DFT results

Within HSE06, (V_O + H) near the interface of β-Ga₂O₃(2̄01) with overlying amorphous Al₂O₃ (5.0 Å from interface 1 on the amorphous Al₂O₃ side) (remark: one site in one model; shallow levels aren't counted; the passivant doesn't stay bonded at the defect) is found to have a stable charge with the Fermi level at the VBM of β-Ga2O3 of 3 e and a stable charge with the Fermi level at the CBM of β-Ga2O3 of 1 e.